Calculated properties

Calculations on hexagonal BeMgSi (P63/mmc) with r2SCAN meta-GGA yield a r2SCAN resistivity of a square wire of width 8 nm at 300 K of 39.6 uOhm cm.

Calculations on trigonal Br3K (P3121) with r2SCAN+rVV10 yield a V/N of 36.7 Å³/atom.

With r2SCAN with spin-orbit coupling, we obtain for hexagonal CuSbTe2 (P63mc) a VBM spin splitting (r2SCAN) of 108 meV, an αR (VBM, r2SCAN) of 1.85 eV Å, a r2SCAN share of the spin texture along one axis near the VBM of 50 %, a r²SCAN-calculated overall uniaxial share of spin polarisation at the valence band edge of 50 % and a CBM spin splitting (r2SCAN) of 136 meV.

With r2SCAN meta-GGA, we obtain for tetragonal Ag2Sc (I4/mmm) a magnetization M of 0.00 μ_B/atom.

Calculations on YPd2In (Fm-3m) with DFT (PBEsol) yield a shear modulus of 36 GPa and an E of 98 GPa.

Calculations on OsAsP (P2/m) with r2SCAN meta-GGA yield a V/N of 15.9 Å³/atom.

Calculations on cubic Cl6TeTl2 (Fm-3m) with the static χ⁽²⁾, static, by perturbation theory yield a largest zero-frequency second-harmonic coefficient d for co-polarized fields of 0.00 pm/V and a static powder d_eff of 0.00 pm/V.

Calculations on Si2OI2 (C2/m) with HSE06 hybrid DFT yield a calculated minimum vertical gap between the valence and conduction bands of 1.31 eV.